Simulation summary

Crystal  Symmetry  Functional  Remark  Result
Sr2RuGaO6  Fm-3m  DFT (PBEsol)  not the ground state  Voigt–Reuss–Hill shear modulus 92.09 GPa; VRH-averaged elastic modulus E 234.8 GPa; single-crystal elastic constant C11 293.3 GPa; single-crystal elastic constant C12 113.9 GPa; single-crystal elastic constant C44 93.73 GPa; maximum spin magnetic moment on a single atom 1.556 μ_B
monoclinic InGa3PSb3  Cm  MACE-MPA-0 (machine-learned potential)  -  Voigt–Reuss–Hill shear modulus 14.45 GPa; VRH-averaged elastic modulus E 38.68 GPa; Poisson's ratio (Hill) 0.338; longitudinal sound velocity v_l (polycrystalline) 3.057 km s⁻¹; S-wave velocity of the polycrystalline material 1.512 km s⁻¹; Θ_D (elastic) 176.1 K
GaAlPN  P3m1  DFT (PBEsol)  -  Voigt–Reuss–Hill shear modulus 51.18 GPa; VRH-averaged elastic modulus E 132.9 GPa; single-crystal elastic constant C11 164.5 GPa; single-crystal elastic constant C12 80.64 GPa; single-crystal elastic constant C13 62.90 GPa; single-crystal elastic constant C33 260.1 GPa
rhombohedral Ba2CuO2F  R-3m  LDA+U  -  Voigt–Reuss–Hill shear modulus 13.13 GPa; VRH-averaged elastic modulus E 36.57 GPa; single-crystal elastic constant C11 99.06 GPa; single-crystal elastic constant C12 63.94 GPa; single-crystal elastic constant C13 51.19 GPa; single-crystal elastic constant C33 48.94 GPa
orthorhombic BeZnS2  Pmn2_1  PET-OMat-S+D3(BJ) (machine-learned potential)  -  Voigt–Reuss–Hill shear modulus 47.36 GPa; VRH-averaged elastic modulus E 120.0 GPa; relative total energy (P-4m2 phase taken as zero) -7.59 meV per atom; Poisson's ratio (Hill) 0.267; longitudinal sound velocity v_l (polycrystalline) 6.533 km s⁻¹; S-wave velocity of the polycrystalline material 3.686 km s⁻¹
Na2TeO4  I-42m  DFT-LDA  -  Voigt–Reuss–Hill shear modulus 4.78 GPa; VRH-averaged elastic modulus E 13.47 GPa; single-crystal elastic constant C11 49.24 GPa; single-crystal elastic constant C12 29.30 GPa; single-crystal elastic constant C13 23.37 GPa
trigonal TlCdRhF6  P312  PET-MAD-S 1.6 (machine-learned potential)  -  Voigt–Reuss–Hill shear modulus 9.40 GPa; VRH-averaged elastic modulus E 25.87 GPa; single-crystal elastic constant C11 57.76 GPa; single-crystal elastic constant C12 40.50 GPa; single-crystal elastic constant C13 25.03 GPa; single-crystal elastic constant C33 35.18 GPa
orthorhombic Mg2CdZnTe4  Pmm2  PET-OMAD-S (machine-learned potential)  -  Voigt–Reuss–Hill shear modulus 13.78 GPa; VRH-averaged elastic modulus E 36.97 GPa; Poisson's ratio (Hill) 0.342; longitudinal sound velocity v_l (polycrystalline) 3.470 km s⁻¹; S-wave velocity of the polycrystalline material 1.702 km s⁻¹; Θ_D (elastic) 178.9 K
orthorhombic BiAsO4  Pbcn  DFT (PBEsol)  -  Voigt–Reuss–Hill shear modulus 46.72 GPa; VRH-averaged elastic modulus E 124.5 GPa; Poisson's ratio (Hill) 0.332; longitudinal sound velocity v_l (polycrystalline) 5.028 km s⁻¹; S-wave velocity of the polycrystalline material 2.519 km s⁻¹
Na2AgCl3  Immm  DFT (PBEsol)  -  Voigt–Reuss–Hill shear modulus 12.79 GPa; VRH-averaged elastic modulus E 34.01 GPa; Poisson's ratio (Hill) 0.330; longitudinal sound velocity v_l (polycrystalline) 3.856 km s⁻¹; S-wave velocity of the polycrystalline material 1.945 km s⁻¹
TiPt5P  P4/mmm  MACE-MPA-0 (machine-learned potential)  -  Voigt–Reuss–Hill shear modulus 63.00 GPa; VRH-averaged elastic modulus E 171.4 GPa; single-crystal elastic constant C11 284.5 GPa; single-crystal elastic constant C12 191.4 GPa; single-crystal elastic constant C13 146.5 GPa; single-crystal elastic constant C33 305.8 GPa
tetragonal Cs2Na2OIBr  I4mm  MACE-MPA-0 (machine-learned potential)  -  Voigt–Reuss–Hill shear modulus 5.09 GPa; VRH-averaged elastic modulus E 13.74 GPa; single-crystal elastic constant C11 27.68 GPa; single-crystal elastic constant C12 21.10 GPa; single-crystal elastic constant C13 3.77 GPa; single-crystal elastic constant C33 27.99 GPa
trigonal B4P2AsSb  P3m1  DFT (PBEsol)  -  Voigt–Reuss–Hill shear modulus 114.2 GPa; VRH-averaged elastic modulus E 269.4 GPa; single-crystal elastic constant C11 294.5 GPa; single-crystal elastic constant C12 84.71 GPa; single-crystal elastic constant C13 30.02 GPa; single-crystal elastic constant C33 384.0 GPa
orthorhombic Ga2BP3  Cmc2_1  PET-MAD-S 1.6 (machine-learned potential)  -  Voigt–Reuss–Hill shear modulus 72.69 GPa; VRH-averaged elastic modulus E 175.8 GPa; ω_max(Γ) of the simulation cell 676.5 cm^-1; excess enthalpy over a mechanical mixture of P63mc GaP and P63mc BP 94.17 meV per atom; Poisson's ratio (Hill) 0.209; Vickers hardness (empirical model) 10.98 GPa
Mg4TaVAs6  Cm  PET-OMAD-S (machine-learned potential)  -  Voigt–Reuss–Hill shear modulus 9.24 GPa; VRH-averaged elastic modulus E 26.15 GPa; Poisson's ratio (Hill) 0.415; longitudinal sound velocity v_l (polycrystalline) 3.881 km s⁻¹; S-wave velocity of the polycrystalline material 1.478 km s⁻¹; Θ_D (elastic) 169.6 K
MgHg3ZnTe5  R3m  DFT (PBEsol)  -  Voigt–Reuss–Hill shear modulus 14.42 GPa; VRH-averaged elastic modulus E 38.79 GPa; single-crystal elastic constant C11 64.02 GPa; single-crystal elastic constant C12 31.36 GPa; single-crystal elastic constant C13 28.38 GPa; single-crystal elastic constant C33 71.33 GPa
monoclinic Pd4InGaAl4  C2/m  PET-OMat-S (machine-learned potential)  -  Voigt–Reuss–Hill shear modulus 46.87 GPa; VRH-averaged elastic modulus E 123.5 GPa; ω_max(Γ) of the simulation cell 316.9 cm^-1; excess enthalpy over a mechanical mixture of P-3m1 Pd2GaAl2 and P-3m1 Pd2InAl2 3.727 meV per atom; Poisson's ratio (Hill) 0.318; longitudinal sound velocity v_l (polycrystalline) 5.032 km s⁻¹
Cs3Rb3Cl2Br4  C2  MACE-MPA-0 (machine-learned potential)  -  Voigt–Reuss–Hill shear modulus 5.89 GPa; VRH-averaged elastic modulus E 15.24 GPa; ω_max(Γ) of the simulation cell 107.0 cm^-1; excess enthalpy over a mechanical mixture of Immm Cs3ClBr2 and Immm Rb3ClBr2 4.714 meV per atom; Poisson's ratio (Hill) 0.293; longitudinal sound velocity v_l (polycrystalline) 2.480 km s⁻¹
trigonal Sc2CF2  P-3m1  PET-MAD-S 1.6 (machine-learned potential)  -  Voigt–Reuss–Hill shear modulus 46.79 GPa; VRH-averaged elastic modulus E 109.6 GPa; single-crystal elastic constant C11 245.3 GPa; single-crystal elastic constant C12 53.88 GPa; single-crystal elastic constant C13 29.86 GPa; single-crystal elastic constant C33 28.28 GPa
AgMnAlTe3  P1  SevenNet-l3i5 (machine-learned potential)  -  Voigt–Reuss–Hill shear modulus 14.45 GPa; VRH-averaged elastic modulus E 38.77 GPa; Poisson's ratio (Hill) 0.342; longitudinal sound velocity v_l (polycrystalline) 3.455 km s⁻¹; S-wave velocity of the polycrystalline material 1.695 km s⁻¹; Θ_D (elastic) 179.4 K
monoclinic Pb3CdSe4  C2/m  GFN1-xTB (tight binding)  -  Voigt–Reuss–Hill shear modulus 27.30 GPa; VRH-averaged elastic modulus E 72.72 GPa; Poisson's ratio (Hill) 0.332; longitudinal sound velocity v_l (polycrystalline) 3.569 km s⁻¹; S-wave velocity of the polycrystalline material 1.790 km s⁻¹; Θ_D (elastic) 202.9 K
hexagonal LiRh6Si4  P-6m2  PET-MAD-S 1.6 (machine-learned potential)  -  Voigt–Reuss–Hill shear modulus 73.90 GPa; VRH-averaged elastic modulus E 196.3 GPa; single-crystal elastic constant C11 290.8 GPa; single-crystal elastic constant C12 148.9 GPa; single-crystal elastic constant C13 153.9 GPa; single-crystal elastic constant C33 228.9 GPa
monoclinic Rb2CaThSe4  P2/m  PET-MAD-S 1.6+D3(BJ) (machine-learned potential)  -  Voigt–Reuss–Hill shear modulus 24.95 GPa; VRH-averaged elastic modulus E 60.83 GPa; Poisson's ratio (Hill) 0.219; longitudinal sound velocity v_l (polycrystalline) 3.743 km s⁻¹; S-wave velocity of the polycrystalline material 2.244 km s⁻¹; Θ_D (elastic) 233.3 K
orthorhombic Fe2Pd4CuPt  Cmmm  MACE-MPA-0 (machine-learned potential)  -  Voigt–Reuss–Hill shear modulus 69.82 GPa; VRH-averaged elastic modulus E 185.4 GPa; ω_max(Γ) of the simulation cell 231.0 cm^-1; excess enthalpy over a mechanical mixture of I4/mmm FePd2Cu and I4/mmm FePd2Pt 8.283 meV per atom; Poisson's ratio (Hill) 0.328; longitudinal sound velocity v_l (polycrystalline) 4.878 km s⁻¹
TaMo  Fd-3m  PET-OMAD-S (machine-learned potential)  -  Voigt–Reuss–Hill shear modulus 64.32 GPa; VRH-averaged elastic modulus E 175.9 GPa; single-crystal elastic constant C11 330.9 GPa; single-crystal elastic constant C12 166.9 GPa; single-crystal elastic constant C44 54.64 GPa; Poisson's ratio (Hill) 0.368
monoclinic B4N3P  Cm  GFN1-xTB (tight binding)  -  Voigt–Reuss–Hill shear modulus 242.5 GPa; VRH-averaged elastic modulus E 570.1 GPa; Poisson's ratio (Hill) 0.175; Vickers hardness (empirical model) 36.62 GPa; longitudinal sound velocity v_l (polycrystalline) 13.72 km s⁻¹; S-wave velocity of the polycrystalline material 8.605 km s⁻¹
tetragonal Ti4RuAg  P4/mmm  PET-OMat-S (machine-learned potential)  -  Voigt–Reuss–Hill shear modulus 60.95 GPa; VRH-averaged elastic modulus E 157.5 GPa; single-crystal elastic constant C11 235.9 GPa; single-crystal elastic constant C12 64.81 GPa; single-crystal elastic constant C13 96.20 GPa; single-crystal elastic constant C33 159.7 GPa
Na2CuSbS4  I-42m  DFT (PBEsol)  -  Voigt–Reuss–Hill shear modulus 5.68 GPa; VRH-averaged elastic modulus E 16.27 GPa; single-crystal elastic constant C11 47.40 GPa; single-crystal elastic constant C12 39.86 GPa; single-crystal elastic constant C13 29.91 GPa
Pb2Ge3Si3  Pm  PET-OMAD-S (machine-learned potential)  -  Voigt–Reuss–Hill shear modulus 26.45 GPa; VRH-averaged elastic modulus E 68.57 GPa; ω_max(Γ) of the simulation cell 373.4 cm^-1; Poisson's ratio (Hill) 0.296; longitudinal sound velocity v_l (polycrystalline) 3.943 km s⁻¹; S-wave velocity of the polycrystalline material 2.121 km s⁻¹
trigonal Ta3Ti3CN2  P3m1  PET-OMAD-S (machine-learned potential)  -  Voigt–Reuss–Hill shear modulus 100.3 GPa; VRH-averaged elastic modulus E 258.8 GPa; single-crystal elastic constant C11 382.8 GPa; single-crystal elastic constant C12 108.5 GPa; single-crystal elastic constant C13 125.9 GPa; single-crystal elastic constant C33 358.8 GPa
orthorhombic ZrGeO4  Pmn2_1  rigid-ion Morse (force field)  -  Voigt–Reuss–Hill shear modulus 120.7 GPa; VRH-averaged elastic modulus E 315.1 GPa; Poisson's ratio (Hill) 0.305; longitudinal sound velocity v_l (polycrystalline) 8.699 km s⁻¹; S-wave velocity of the polycrystalline material 4.606 km s⁻¹; Θ_D (elastic) 687.5 K
orthorhombic LaAuAl  Imm2  PET-OMat-S (machine-learned potential)  -  Voigt–Reuss–Hill shear modulus 29.42 GPa; VRH-averaged elastic modulus E 77.05 GPa; ω_max(Γ) of the simulation cell 271.3 cm^-1; Poisson's ratio (Hill) 0.309; longitudinal sound velocity v_l (polycrystalline) 3.556 km s⁻¹; S-wave velocity of the polycrystalline material 1.869 km s⁻¹